DFT results

crystal	space group	case	theory	remark	substitutional energy [eV]
MgAgCl₃	P-31m, no. 162	substitutional Cu on the Mg site, 1 of 6 replaced	DFT (LDA)	doubtful: it includes the strain energy of another functional's geometry	4.77
K₂Pb₂O₃	I2₁3, no. 199	substitutional F on the O site, 1 of 12 replaced	r²SCAN+rVV10	-	-0.68